{"compound": "L1_2 Al₃Sc(111)/Cl/L1_2 Al₃Sc(111) junction with 3.5 Cl atoms/nm²", "system": "written bottom/top, close-packed rows ∥, the two leads aligned with each other", "method": "r2SCAN + Landauer transport", "remark": "this method missed its lab check on sharp joins of pure metals; an idealized interface", "specific resistance (resistance × area) [fΩ m²]": 1.56, "average probability of electron reflection [%]": 45.8, "area-normalised Landauer conductance, G/A [×10¹⁵ S/m²]": 0.2927}
{"compound": "fcc Ir(001)/C/fcc Ir(001) junction with 6.8 C atoms per nm²", "system": "stack order bottom → top, close-packed rows ∥", "method": "PBEsol+SOC + Landauer transport", "remark": "the same calculation in r2SCAN missed its lab check on sharp joins of pure metals; an idealized interface", "specific resistance (resistance × area) [fΩ m²]": 0.294, "average probability of electron reflection [%]": 36.3, "area-normalised Landauer conductance, G/A [×10¹⁵ S/m²]": 1.235}
{"compound": "the (30-32) twin boundary in WC-type MoP", "method": "PBEsol + Landauer transport", "remark": "the same calculation in r2SCAN missed its lab check on pure metals' clean boundaries; its magnetic state is unsure", "specific resistance (resistance × area) [fΩ m²]": 2.47, "average probability of electron reflection [%]": 62.4, "area-normalised Landauer conductance, G/A [×10¹⁵ S/m²]": 0.2526}
{"compound": "Σ87 (11 -7 2)[11-2] symmetric tilt grain boundary in bcc W", "method": "PBEsol + Landauer transport", "remark": "the same calculation in r2SCAN missed its lab check", "specific resistance (resistance × area) [fΩ m²]": 1.21, "average probability of electron reflection [%]": 52.5, "area-normalised Landauer conductance, G/A [×10¹⁵ S/m²]": 0.4347}
{"compound": "(415̄2) boundary between twin-related grains of close-packed hexagonal Ru", "method": "LAK + Landauer transport", "remark": "the same calculation in r2SCAN missed its lab check", "specific resistance (resistance × area) [fΩ m²]": 0.714, "average probability of electron reflection [%]": 52.0, "area-normalised Landauer conductance, G/A [×10¹⁵ S/m²]": 0.7273}
{"compound": "bcc-W(110)/rs-TaN(111)/bcc-W(110) with an N-terminated, 7-atomic-layer TaN film", "system": "films in order from the bottom, supercell of 6/5/6 surface cells, strained ≤ 1.3% to match, close-packed rows of each film at 19° then 19° to those of the film below", "method": "LAK + Landauer transport", "remark": "the same calculation in r2SCAN missed its lab check on sharp joins of pure metals; an idealized interface; a lower structure may exist", "specific resistance (resistance × area) [fΩ m²]": 4.39, "average probability of electron reflection [%]": 76.0, "area-normalised Landauer conductance, G/A [×10¹⁵ S/m²]": 0.1732}
{"compound": "the fcc Cu(111) / 12 H atoms per nm² / fcc Cu(111) junction", "system": "listed from the bottom up, close-packed rows parallel, the two leads aligned", "method": "PBEsol + Landauer transport", "remark": "the same calculation in r2SCAN missed its lab check on sharp joins of pure metals; an idealized interface", "specific resistance (resistance × area) [fΩ m²]": 0.244, "average probability of electron reflection [%]": 21.4, "area-normalised Landauer conductance, G/A [×10¹⁵ S/m²]": 0.8763}
{"compound": "N-terminated rock-salt TaN(111) / hcp Ru(0001) junction", "system": "sequence from the lowest layer up, 3:4 near-coincidence of surface cells, strains within 0.2%, 30° rotation between one crystal's close-packed rows and the next's", "method": "r2SCAN + Landauer transport", "remark": "this method missed its lab check on sharp joins of pure metals; an idealized interface", "specific resistance (resistance × area) [fΩ m²]": 2.25, "average reflected fraction of electrons incident from the lower TaN crystal [%]": 79.1, "mean electron reflectivity seen from the upper Ru [%]": 78.9, "area-normalised Landauer conductance, G/A [×10¹⁵ S/m²]": 0.3515}
{"compound": "asymmetric 27.8° grain boundary (2 -8 7)/(-10 4 1) (Σ13) in CsCl-type IrAl", "method": "PBEsol+SOC + Landauer transport", "remark": "the same calculation in r2SCAN missed its lab check on pure metals' clean boundaries; a form of nearly equal energy has another resistance; may not be converged", "specific resistance (resistance × area) [fΩ m²]": 7.64, "electron reflection coefficient R (mean), (2 8̄ 7) side incidence [%]": 69.9, "electron reflection coefficient R (mean), (1̄0 4 1) side incidence [%]": 70.7, "area-normalised Landauer conductance, G/A [×10¹⁵ S/m²]": 0.09205}
{"compound": "the (210) twin boundary in C54 TiSi2", "system": "with a the shortest axis and c the longest", "method": "r2SCAN + Landauer transport", "remark": "this method missed its lab check on pure metals' clean boundaries", "specific resistance (resistance × area) [fΩ m²]": 2.24, "average probability of electron reflection [%]": 59.8, "area-normalised Landauer conductance, G/A [×10¹⁵ S/m²]": 0.2672}
{"compound": "C40 NbSi2(0001) / 7 atomic planes of N-terminated rock-salt TiN(111) / C40 NbSi2(0001) junction", "system": "films in order from the bottom, supercell of 3/7/3 surface cells, strained ≤ 3.3% to match, close-packed rows of each film at 17° then 17° to those of the film below", "method": "PBEsol + Landauer transport", "remark": "the same calculation in r2SCAN missed its lab check on sharp joins of pure metals; an idealized interface", "specific resistance (resistance × area) [fΩ m²]": 5.12, "average probability of electron reflection [%]": 65.6, "area-normalised Landauer conductance, G/A [×10¹⁵ S/m²]": 0.1280}
{"compound": "Σ21 (4-21)[11-2] symmetric tilt grain boundary in rock-salt HfN", "method": "PBEsol + Landauer transport", "remark": "the same calculation in r2SCAN missed its lab check on pure metals' clean boundaries", "specific resistance (resistance × area) [fΩ m²]": 1.63, "average probability of electron reflection [%]": 65.1, "area-normalised Landauer conductance, G/A [×10¹⁵ S/m²]": 0.3989}
{"compound": "Σ11 (995)/(-3 -3 13)[1-10] asymmetric tilt grain boundary in fcc Rh", "method": "r2SCAN + Landauer transport", "remark": "this method missed its lab check; a lower structure may exist; may depend on the cell's size", "specific resistance (resistance × area) [fΩ m²]": 0.353, "electron reflection coefficient R (mean), (995) side incidence [%]": 43.4, "electron reflection coefficient R (mean), (3̄ 3̄ 13) side incidence [%]": 46.3, "area-normalised Landauer conductance, G/A [×10¹⁵ S/m²]": 1.271}
{"compound": "Σ41 (338)[1-10] symmetric tilt grain boundary in bcc Nb", "method": "PBEsol + Landauer transport", "remark": "the same calculation in r2SCAN missed its lab check", "specific resistance (resistance × area) [fΩ m²]": 0.607, "average probability of electron reflection [%]": 53.7, "area-normalised Landauer conductance, G/A [×10¹⁵ S/m²]": 0.8857}
{"compound": "Si-terminated fluorite NiSi2(111) / about 10 Å of melt-quenched TaN / Si-terminated fluorite NiSi2(111) junction", "system": "lowest-energy of 3 small structures, listed bottom→top, close-packed directions aligned, lower and upper leads twinned", "method": "r2SCAN + Landauer transport", "remark": "this method missed its lab check on sharp joins of pure metals; a learned potential made the glass", "specific resistance (resistance × area) [fΩ m²]": 9.45, "average probability of electron reflection [%]": 84.3, "area-normalised Landauer conductance, G/A [×10¹⁵ S/m²]": 0.08915}
{"compound": "Σ49 (853)[-111] symmetric tilt grain boundary in fcc Al", "method": "r2SCAN + Landauer transport", "remark": "this method missed its lab check", "specific resistance (resistance × area) [fΩ m²]": 0.369, "average probability of electron reflection [%]": 34.1, "area-normalised Landauer conductance, G/A [×10¹⁵ S/m²]": 0.9255}
{"compound": "the Σ75 (7-51)[11-2] symmetric tilt grain boundary in rock-salt ZrN", "method": "PBEsol + Landauer transport", "remark": "the same calculation in r2SCAN missed its lab check on pure metals' clean boundaries", "specific resistance (resistance × area) [fΩ m²]": 1.09, "average probability of electron reflection [%]": 55.3, "area-normalised Landauer conductance, G/A [×10¹⁵ S/m²]": 0.5066}
{"compound": "contact between (111)-oriented fcc Ag and (0001)-oriented hcp Ru", "system": "sequence from the lowest layer up, 12:13 near-coincidence of surface cells, strains within 1.6%, 16° rotation between one crystal's close-packed rows and the next's", "method": "PBEsol + Landauer transport", "remark": "the same calculation in r2SCAN missed its lab check; an idealized interface", "specific resistance (resistance × area) [fΩ m²]": 1.96, "mean electron reflection probability for incidence from the lower Ag [%]": 59.0, "mean electron reflectivity seen from the upper Ru [%]": 78.8, "area-normalised Landauer conductance, G/A [×10¹⁵ S/m²]": 0.3509}
{"compound": "the CsCl-type RuAl(110) / 11 atomic planes of Ta-terminated rock-salt TaN(111) / CsCl-type RuAl(110) junction", "system": "listed from the bottom up, matched at 8:12:8 surface cells, strained by up to 3%, each crystal's close-packed rows turned from the last one's by 7° then 7°", "method": "LAK + Landauer transport", "remark": "the same calculation in r2SCAN missed its lab check on sharp joins of pure metals; an idealized interface; a layer is distorted or partly rebuilt", "specific resistance (resistance × area) [fΩ m²]": 4.83, "average probability of electron reflection [%]": 86.8, "area-normalised Landauer conductance, G/A [×10¹⁵ S/m²]": 0.1797}
{"compound": "MnP-type NiSi(010) / about 5 Å of melt-quenched TaN / MnP-type NiSi(010) junction", "system": "ground state among 3 small samples only, first-named layer at the bottom, close-packed rows parallel across the stack", "method": "r2SCAN + Landauer transport", "remark": "this method missed its lab check on sharp joins of pure metals; a learned potential made the glass; the film has reacted with the leads", "specific resistance (resistance × area) [fΩ m²]": 4.49, "average probability of electron reflection [%]": 71.8, "area-normalised Landauer conductance, G/A [×10¹⁵ S/m²]": 0.1598}
{"compound": "the asymmetric 40.5° grain boundary (5 -14 3)/(-5 -13 6) (Σ23) in fcc Au", "method": "PBEsol+SOC + Landauer transport", "remark": "the same calculation in r2SCAN missed its lab check; a form of nearly equal energy has another resistance; may not be converged", "specific resistance (resistance × area) [fΩ m²]": 0.305, "electron reflection coefficient R (mean), (5 1̄4 3) side incidence [%]": 21.5, "electron reflection coefficient R (mean), (5̄ 1̄3 6) side incidence [%]": 20.8, "area-normalised Landauer conductance, G/A [×10¹⁵ S/m²]": 0.6922}
{"compound": "the fcc Ir(111) / D022 Al3Ti(112) junction", "system": "listed from the bottom up, matched at 13:3 surface cells, strained by up to 2.3%, each crystal's close-packed rows turned from the last one's by 21°", "method": "PBEsol+SOC + Landauer transport", "remark": "the same calculation in r2SCAN missed its lab check on sharp joins of pure metals; an idealized interface", "specific resistance (resistance × area) [fΩ m²]": 1.50, "mean electron reflection probability for incidence from the lower Ir [%]": 80.1, "mean electron reflection probability for incidence from the upper Al₃Ti [%]": 28.8, "area-normalised Landauer conductance, G/A [×10¹⁵ S/m²]": 0.3620}
{"compound": "(10-12)[1-210] symmetric tilt grain boundary in AlB2-type TiB2", "method": "r2SCAN + Landauer transport", "remark": "this method missed its lab check on pure metals' clean boundaries", "specific resistance (resistance × area) [fΩ m²]": 3.41, "average probability of electron reflection [%]": 51.7, "area-normalised Landauer conductance, G/A [×10¹⁵ S/m²]": 0.1519}
{"compound": "hcp Ru(0001) / C40 NbSi2(0001) junction", "system": "stack given from the bottom up, 3/1 in-plane cell matching, maximum strain 1.2%, parallel close-packed rows", "method": "LAK + Landauer transport", "remark": "the same calculation in r2SCAN missed its lab check on sharp joins of pure metals; an idealized interface; a lower structure may exist", "specific resistance (resistance × area) [fΩ m²]": 3.45, "mean electron reflection probability for incidence from the lower Ru [%]": 88.7, "mean electron reflection probability for incidence from the upper NbSi₂ [%]": 43.4, "area-normalised Landauer conductance, G/A [×10¹⁵ S/m²]": 0.1915}